compound  space group  case  experiment  functional  remark  result
tetragonal HfTi5Nb2N8  I4/mmm, tetragonal  substitutional iron on the titanium site (site 1 of 2), 20% Fe substitution  -  DFT (PBEsol)  -  a-axis lattice constant 6.087 Å; c lattice constant 8.565 Å; average nearest-neighbor distance at the 6-coordinate dopant site 2.215 Å; change in cell volume per atom 0.083 %
tetragonal Mg2TiGa  P4/mmm, tetragonal  substitutional molybdenum on the titanium site, 1-in-8 replacement  -  r2SCAN meta-GGA  -  a-axis lattice constant 4.044 Å; c lattice constant 4.306 Å; average nearest-neighbor distance at the 12-coordinate dopant site 2.893 Å; change in cell volume per atom -0.986 %
hexagonal Nb3Te4  P6_3/m, hexagonal  substitutional silver on the niobium site, 1-in-12 replacement  -  DFT (PBEsol)  -  substitutional energy 1.78 eV
Hf3Ir3Co3AlIn2  Imm2  -  -  SevenNet-0 (machine-learned potential)  -  G_Hill 25.57 GPa; E_VRH 73.22 GPa; highest zone-center phonon frequency of the computed cell 272.6 cm-1; HfIrCoAl–HfIrCoIn mixing energy (F-43m endmembers as reference) -5.430 meV atom⁻¹; ν_H 0.432; longitudinal acoustic velocity (polycrystalline average) 3.993 km/s
monoclinic Sr2P2O7  C2/m, monoclinic  -  -  r2SCAN meta-GGA  doubtful  directionally averaged hole effective mass (harmonic mean) 2.755 m_e
tetragonal LaCuNiGe2(100) surface  P4/nmm, tetragonal  4.2 Å slab  -  DFT (PBEsol)  -  specific surface energy 1.31 J/m2
tetragonal Co5GeSi4(110) surface  P4/m, tetragonal  18.1 Å slab  -  r2SCAN meta-GGA  -  near-Fermi-level density of states (DOS, window half-width ≈ 0.2 eV) 0.423 states/eV per atom
Si2Te3  -  neutral tellurium-on-silicon antisite defect (4-fold site) in a sheet, periodic cell with 30 atoms  -  r2SCAN meta-GGA  doubtful  electron work function 4.47 eV
triclinic SnGe4Si  P1, triclinic  neutral tin-on-germanium antisite defect (site 3 of 8), 24-atom simulation cell, with respect to the elemental phases  -  PET-OMat-S (machine-learned potential)  -  ΔE_f 0.11 eV
MnNi2Al3  -  (110)-oriented film, ≈8-Å-thick layer  -  PBEsol+DMFT  -  calculated E_g 0.00 eV
orthorhombic RhAsS(010) surface  Pca2_1, orthorhombic  17.3 Å slab  bulk RhAsS (phase not stated): band gap 1.2 eV  HISS  -  calculated E_g 1.06 eV
orthorhombic BaZnSe2  Pnma, orthorhombic  -  -  r2SCAN meta-GGA  -  cell volume per atom 29.6 Å^3/atom
monoclinic Ba2Al3GaSe8  Pm, monoclinic  -  -  PET-MAD-S 1.6 (machine-learned potential)  -  ΔH_f -1.48 eV per atom
L21 VNi2Al(110) surface  -  8.1 Å slab  -  DFT (PBEsol)  -  electron work function 4.60 eV
NbW3CoNi3Ge4  Pm  -  -  r2SCAN meta-GGA  -  average distance between Ni and its 4 nearest neighbours 2.327 Å; average distance between Co and its 4 nearest neighbours 2.317 Å
Y2AgGe2  P4/mbm  neutral N interstitial, 30-atom cell, from the pure elements  -  r2SCAN meta-GGA  -  ΔE_f -1.36 eV